Simulation summary

Ga<sub>11</sub>CsSb<sub>12</sub>(100) surface [No. 5] by r2SCAN+rVV10 => specific surface energy 0.25 J/m^2
Au<sub>3</sub>TlS<sub>2</sub>(010) surface [No. 46] by DFT (r2SCAN) => specific surface energy 0.51 J/m^2